An Al-site vacancy (VAl) in aluminum nitride (energetically preferred configuration in each charge state) was studied in HSE (remark: not checked against measurements), where its (-2/-3) charge transition level above the VBM at -1.5% hydrostatic volume change equals 2.871 eV, its (-2/-3) charge transition level above the VBM at +1.5% hydrostatic volume change equals 2.820 eV, its (-2/-3) charge transition level above the VBM at -2% biaxial strain in the (001) plane equals 3.206 eV, its (-2/-3) charge transition level above the VBM at +2% biaxial strain in the (001) plane equals 2.507 eV, its CTL (-2/-3) from the valence band edge at -1% strain, [100] uniaxial loading, most favourable orientation equals 2.924 eV and its CTL (-2/-3) from the valence band edge at +1% strain, [100] uniaxial loading, most favourable orientation equals 2.798 eV. The reaction O-H* + CoCp2 → O-Co(C5H5)* + CpH (CoCp2 = bis(cyclopentadienyl)cobalt) at a full inhibitor layer of (dimethylamino)trimethylsilane (bound by SiMe3(NMe2) + H* → SiC3H9* + C2H7N; 0.7 per nm²) on model SiOCH: methylated a-SiO<sub>2</sub>, 2.8 Si-CH<sub>3</sub> nm⁻², 1.4 OH nm⁻² (at a gas pressure of 10 Pa, in a 1.45 nm² simulation cell) was studied in transition-state theory on r²SCAN+rVV10 (remark: not checked against measurements; one patch of a glass that a learned potential made; the slab may have a lower form; with estimated vibrations), where its log10 k<sub>des</sub> (k<sub>des</sub> in s⁻¹) for the gaseous product at 250 °C equals 8.3 and its log10 of the reactive uptake coefficient at 250 °C equals -15.0.